First-principles data

HSE gives interstitial Ag in alpha-quartz SiO2 (P3221) (net spin 0 μB at charge +1 and 1 μB at charge 0) (remark: one charge is never the lowest (negative U)) a ΔQ in the one-dimensional configuration coordinate diagram (+1/0) of 11.71 amu^½ Å and a max. atomic displacement, +1/0 of 0.95 angstrom.
r²SCAN gives the Ge–vacancy pair in elemental silicon-I (spin state with total moment 1 μB for defect charge -1 and 0 μB for defect charge -2, metastable form of the defect at charge -1) (remark: one charge would lose its carrier to a band) a ΔQ in the one-dimensional configuration coordinate diagram (-1/-2) of 6.00 amu^½ Å and a max. atomic displacement, -1/-2 of 0.73 angstrom.
DD-r²SCAN predicts that interstitial Mo in wurtzite GaN (P63mc) (net spin 0 μB at charge +4 and 1 μB at charge +3, in a metastable form at charge +3) (remark: a lower electronic state was found) has a ΔQ in the one-dimensional configuration coordinate diagram (+4/+3) of 3.81 amu^½ Å and a max. atomic displacement, +4/+3 of 0.26 angstrom.
HISS gives C at an interstitial site in monoclinic hafnium dioxide (total magnetization (μB): 1 for q = +1, 0 for q = 0) a ΔQ in the one-dimensional configuration coordinate diagram (+1/0) of 2.65 amu^½ Å and a max. atomic displacement, +1/0 of 0.26 angstrom.
HISS gives a Cu-on-Si substitution in 4H-carborundum (#186) (hexagonal Si site, spin moment 2 μB in charge state -1 and 1 μB in charge state -2) a ΔQ in the one-dimensional configuration coordinate diagram (-1/-2) of 0.78 amu^½ Å and a max. atomic displacement, -1/-2 of 0.06 angstrom.
DD-r²SCAN gives Si on N's site next to a vacancy of N in β-Si3N4 (P63/m) (on the N site with 3 Si neighbours at a mean 1.73 Å and the N site with 3 Si neighbours at a mean 1.74 Å, net spin 1 μB at charge +1 and 0 μB at charge 0, in a metastable form at charge +1) a ΔQ in the one-dimensional configuration coordinate diagram (+1/0) of 1.77 amu^½ Å and a max. atomic displacement, +1/0 of 0.17 angstrom.
HSE gives a N-on-O substitution in monoclinic gallia (O site, CN = 3 (Ga), d_avg = 1.87 Å, M = 1 μB (q = +2), 0 μB (q = +1), metastable at q = +2) (remark: one charge would lose its carrier to a band) a ΔQ in the one-dimensional configuration coordinate diagram (+2/+1) of 2.77 amu^½ Å and a max. atomic displacement, +2/+1 of 0.20 angstrom.